First-principles data

orthorhombic Ti$_2$SnSiO$_8$ (No. 47) by DFT (r2SCAN) => effective mass of electrons 0.89 m0
orthorhombic Na$_2$LiS$_3$ (No. 38), under biaxial strain of +2% in the (001) plane by DFT-PBE => effective mass of electrons 0.37 m0
cubic sodium iodide (No. 225), under biaxial strain of +1% in the (111) plane by AM05 => effective mass of electrons 0.28 m0
tetragonal Mg$_5$S$_3$Se$_2$ (No. 119) by DFT-PBEsol => effective mass of electrons 0.22 m0
orthorhombic WMo$_3$S$_8$ (No. 44), under biaxial strain of +1% in the (010) plane by GFN1-xTB (tight binding) => effective mass of electrons 0.79 m0
wurtzite cadmium(II) sulfide, lattice fixed to that of HgS by DFT-PBEsol => effective mass of electrons 0.11 m0 [expt.: unstrained CdS (hexagonal, P63mc): electron mass = 0.21 m_e]
SrPbF4 (P4/nmm), on the lattice of BaPbF4 by rev-vdW-DF2 => effective mass of electrons 0.69 m0
beta-Y2Si2O7 (C2/m), +3% biaxial strain in the (001) plane, other dimensions held by DFT-PBEsol => effective mass of electrons 0.52 m0
GaVC2 (Cm), +4.5% equibiaxial strain in (001), other strain components zero by DFT-PBEsol => effective mass of electrons 1.45 m0
tetragonal In$_2$AlP$_2$As (No. 119) by DFT-PBEsol => effective mass of electrons 0.08 m0
trigonal MgZn$_2$Se$_3$ (No. 156) by rSCAN => effective mass of electrons 0.15 m0
tetragonal PbTiO3 (P4mm) by DFT-PBE (remark: doubtful: it relaxed to a cell whose proportions differ from the given one's by over 8%) => effective mass of electrons 0.96 m0
trigonal Sr$_3$GeTe (No. 156) by GLLB-SC => effective mass of electrons 0.35 m0
SnGe2SiO8 (C2) by DFT-PBEsol => effective mass of electrons 0.53 m0
monoclinic Cu$_2$ScAlO$_4$ (No. 10) by DFT-PBE => effective mass of electrons 0.68 m0
In2GaAlS6 (R3) by PBE+D3(BJ) => effective mass of electrons 0.09 m0
Sr2HfTiO6 (Amm2) by DFT-PBEsol => effective mass of electrons 2.17 m0
germanium(II) sulfide, 2D sheet by DFT (LDA) => effective mass of electrons 0.17 m0
tetragonal SbAlO$_3$ (No. 99), 2 GPa by DFT (LDA) => effective mass of electrons 0.32 m0
orthorhombic NaLuTi$_2$O$_6$ (No. 38), 7.5 GPa by WC (remark: doubtful: the k-points may have missed a band edge, or a crossing of bands) => effective mass of electrons 1.02 m0
orthorhombic molybdic oxide (No. 33), under +1.5% shear between [001] and [010] by DFT (LDA) => effective mass of electrons 0.47 m0
tetragonal HfZrGe$_2$O$_8$ (No. 119) by DFT-PBE => effective mass of electrons 0.49 m0
orthorhombic GeSi$_3$O$_8$ (No. 71), under +3% shear between [010] and [001] by DFT-PBE => effective mass of electrons 0.39 m0
monoclinic WMo$_3$O$_{12}$ (No. 6), (001) biaxial strain, ε$_∥$ = +1.5%, ε$_⊥$ = 0 by rev-vdW-DF2 => effective mass of electrons 1.08 m0
LiC (Immm) by GLLB-SC (remark: doubtful) => effective mass of electrons 0.76 m0
monoclinic Zn$_2$InAl$_3$O$_8$ (No. 8), under biaxial strain of -1.5% in the (100) plane by PBE+D3(BJ) => effective mass of electrons 0.29 m0
Sn5Ge3O8 (Cm), at 1 GPa by GLLB-SC => effective mass of electrons 0.39 m0
tetragonal SiGe$_5$N$_8$ (No. 82), under biaxial strain of +0.75% in the (001) plane by LAK => effective mass of electrons 0.26 m0
orthorhombic Sr$_2$Ca$_2$As$_2$O (No. 35), under biaxial strain of +1% in the (100) plane by rev-vdW-DF2 => effective mass of electrons 0.27 m0
rhombohedral CdHgZn$_3$S$_5$ (No. 160), under biaxial strain of -0.8% in the (0001) plane by DFT (r2SCAN) => effective mass of electrons 0.16 m0
hexagonal Mg$_4$As$_2$S (No. 187) by DFT-PBEsol => effective mass of electrons 0.13 m0
monoclinic Pb$_3$Ti$_2$SnO$_9$ (No. 6), (001) biaxial strain, ε$_∥$ = +2.25%, ε$_⊥$ = 0 by LDA+U (remark: doubtful) => effective mass of electrons 1.04 m0